Simulation summary

Crystal; Symmetry; Method; Mean atomic volume [Å3/atom]
PtCu2Al; P4/mmm; DFT-LDA; 12.5